Ta2PtPd (Amm2) / BEEF-vdW / cell volume per atom 16.9 Å^3/atom
Sc2SbP (P6_3/mmc, No. 194) / SCAN+rVV10 / cell volume per atom 21.7 Å^3/atom
Cs2NaInH6 (Fm-3m, No. 225), at a pressure of 1.5 GPa / PBEsol+D3(BJ)-ATM / cell volume per atom 15.1 Å^3/atom
MgCdZn2 (I4/mmm, No. 139) / HSE12 / cell volume per atom 18.3 Å^3/atom